Calculated properties

DFT (LDA) predicts that orthorhombic Pb2Cs2ClBr5 (Fmm2) has an E_form of -1.61 eV per atom.
PBE+D3(BJ) predicts that InTaAs2Cl2 (Pm) (+1.6% biaxial strain in the (001) plane, other dimensions held) has an elastic strain energy of 2.008 meV atom⁻¹ and an average in-plane normal stress (+ tensile, − compressive) of 0.834 GPa.
DFT-PBEsol gives Mn2CoO3 (Immm) (-0.8% biaxial strain in the (001) plane) a first-shell Mn bond distance (max.) of 2.128 Å and a strain perpendicular to the (001) plane of 0.995 %.
PET-MAD-S 1.6 (machine-learned potential) gives cubic ordered Si0.875Ge0.125 (P-43m) an average volume per atom of 20.5 Å3/atom.
DFT-r2SCAN gives cubic actinium dihydride (AcH2) (Fm-3m) (uniaxial ε_[111] = -2.25%, ε_⊥ = 0) an average nearest-neighbour interatomic distance of 2.529 Å, a shortest bond length from Ac to its first coordination sphere of 2.529 Å and a first-shell Ac bond distance (max.) of 2.549 Å.
PBE+U predicts that monoclinic Co3K2O4 (C2/c) has a lattice parameter along the a axis of 14.94 Å, a unit-cell parameter b of 6.455 Å, a c-axis length of 5.763 Å and a conventional-cell β of 103.5 degrees.
SevenNet-l3i5 (machine-learned potential) predicts that trigonal Cd4Hg2Se5Te (P3m1) has a K_0 of 41 GPa.
PET-OMat-S (machine-learned potential) gives rhombohedral IrCoSi4 (R-3m) an average volume per atom of 14.3 Å3/atom.
DFT-PBE predicts that ReW2O9 (P-3m1) (-3% uniaxial strain along [11-20]) has a calculated band gap of 0.00 eV.
DFT-r2SCAN predicts that Ir4Cd (R-3m) (+1.5% biaxial strain in the (0001) plane, other dimensions held) has an average nearest-neighbour interatomic distance of 2.726 Å, a shortest bond length from Cd to its first coordination sphere of 2.806 Å and a first-shell Cd bond distance (max.) of 2.925 Å.
DFT-PBE predicts that Zr2CoGe4 (Cmcm) has a lattice parameter along the a axis of 3.827 Å, a unit-cell parameter b of 33.04 Å and a c-axis length of 3.810 Å.
DFT-r2SCAN predicts that trigonal Pb3Sn3C4Ge2 (P3m1) (remark: doubtful: it includes the strain energy of another functional's geometry) has an E_form of 0.91 eV per atom.